Computed values

According to r2SCAN+rVV10//rev-vdW-DF2, the reaction Mo(C6H6)(CO)3* → Mo(cyclo[CCHCHCHCHCH])(CO)3* + H* on Mo(110) (remark: this method puts whole depositions too far uphill) has an energy change of the surface reaction, each species adsorbed on its own of -0.26 eV.
According to rev-vdW-DF2, the H-elimination step cyclo[C(CHC)CHCCHCHCH]* → cyclo[C(CHC)CCCHCHCH]* + H* on an Ru(101̄1) slab (remark: not checked against measurements) has an energy change of the surface reaction, each species adsorbed on its own of -0.19 eV.